Simulation summary

Compound  System  Functional  Remark  Quadrupole coupling C_Q of ¹¹⁵In [MHz]  Field-gradient asymmetry η
a-In–Ga–Zn–O with cation ratio In:Ga:Zn = 5:1:3  In atom (with a share of the trapped electrons; neighbours O at 2.16, 2.23, 2.24, 2.25 and 2.52 Å; nearest metal Zn at 2.75 Å; 2.0 Å from the defect) at an O vacancy (charge 0; the missing O was bonded to 3 In and 1 Zn; nearest metals Zn at 1.7 Å, In at 2.0 Å, In at 2.2 Å, In at 2.8 Å and Zn at 3.0 Å)  HSE06 on r2SCAN geometries  such values missed their lab check, which had only other elements; a learned potential made the glass; it may ionize in a larger cell; the sign means little, as η is near 1  180  0.95
amorphous In-Ga-Zn oxide (In:Ga:Zn = 3:2:1)  In atom (bonded to 6 O; 3.54 Å from the defect) at an O vacancy holding one H (charge -1; as H on metal; the missing O was bonded to 1 In, 1 Ga and 2 Zn; nearest metals Ga at 1.8 Å, Zn at 1.8 Å, In at 2.4 Å, Zn at 2.4 Å and Ga at 2.6 Å)  r²SCAN  such values missed their lab check, which had only other elements; a learned potential made the glass; it may ionize in a larger cell; metals trap two of the electrons, and in HSE06 such forms are almost never as stable as charge +1  111  0.34